Computed values

Task: estimate the r2SCAN result for Sc2Ir3PtSi4 [P-4m2].
Answer: states at Fermi level with spin-orbit coupling 0.34 per eV per atom and cohesive energy with spin-orbit coupling 6.11 eV/atom

Task: estimate the r2SCAN result for HfAuZn [P-6m2].
Answer: states at Fermi level with spin-orbit coupling 0.60 per eV per atom

Task: estimate the r2SCAN+rVV10 result for BaCaAg2Bi2 [P-3m1].
Answer: states at Fermi level with spin-orbit coupling 0.04 per eV per atom

Task: estimate the r2SCAN result for TaPt2Zn [P4/mmm].
Answer: states at Fermi level with spin-orbit coupling 0.34 per eV per atom and cohesive energy with spin-orbit coupling 5.50 eV/atom

Q: What does r2SCAN give for Fe3IrPt2 [P4/mmm]?
A: The states at Fermi level with spin-orbit coupling is 0.54 per eV per atom and the cohesive energy with spin-orbit coupling is 5.36 eV/atom.

Task: estimate the r2SCAN result for La4IrSn [P21/m].
Answer: states at Fermi level with spin-orbit coupling 0.70 per eV per atom

Task: estimate the r2SCAN result for Ca2RhIr3 [R-3m].
Answer: states at Fermi level with spin-orbit coupling 0.88 per eV per atom and cohesive energy with spin-orbit coupling 5.28 eV/atom

Task: estimate the r2SCAN+rVV10 result for Ba2GaGeTe5 [Cmc21].
Answer: states at Fermi level with spin-orbit coupling 0.38 per eV per atom